Simulation summary

| Formula | Symmetry | Case | measured | Functional | Calculated band gap [eV] |
|---|---|---|---|---|---|
| Li₅NCl₂ | R3̄m, rhombohedral | - | - | DFT-HSE06 | 3.12 |
| cubic HfO2 | Fm-3m | - | HfO2 (monoclinic, P21/c): band gap = 5.7 eV | DFT-PBEsol | 3.69 |
| zeta′-Au₅Sn | - | +0.75% equibiaxial strain in (0001) | unstrained Au5Sn (R32): band gap = 0 eV (a metal, no gap) | DFT-PBE | 0.00 |
| Rb₂AgCrF₆ | Fm3̄m, cubic | - | - | DFT-PBE | 1.68 |
| NbTiN₂ | P6̄m2, hexagonal | - | - | DFT-PBE | 0.00 |
| Li₂MgPb | P6₃/mmc, hexagonal | - | - | DFT-PBEsol | 0.00 |
| InGa2AlO6 | Cm | - | - | HSE06@PBE | 3.27 |
| orthorhombic ZnSb | Pbca | -2% uniaxial strain along [100] | unstrained ZnSb (Pbca): band gap = 0.56 eV (298 K, from conductivity slope or optical absorption edge, not stated which) | r2SCAN+rVV10 | 0.34 |